HSE06@PBE gives Ta3SbO10 (Pm) a calculated bandgap of 2.59 eV. PBEsol predicts that In2Ga2As3Sb (Cm) (-1.5% biaxial strain in the (001) plane) has a calculated bandgap of 0.00 eV. PBE gives W3VGeSi7 (I4mm) a calculated bandgap of 0.00 eV. HSE06@PBE gives SnSi2O6 (C222) a calculated bandgap of 5.15 eV.